Calculated properties

crystal  space group  system  method  result  experiment
VSe2  P-6m2  Bi substituting for Se (site 1 of 4), 1 in 24  MS0  density of states within about 0.4 eV of the Fermi level 0.282 states/eV per atom; spin polarisation near the Fermi level 37.00 %; net spin moment of the cell 13.39 μB; largest spin moment on one atom 1.402 μB  -
ZrTiZnGa  I-4m2  (100) surface, 8.3 Å film  hybrid DFT (HSE06)  work function 4.0 eV  -
AlHRbSb  R3m  -  MACE-MPA-0 (machine-learned potential)  bulk modulus 27 GPa  -
Mg2Ga  P63/mmc  -  vdW-DF2  formation energy 0.0 eV per atom  Mg2Ga (P-62c): formation enthalpy -27.2 kJ/mol (derived from measured fusion and liquid mixing enthalpies, fusion and mixing calorimetry)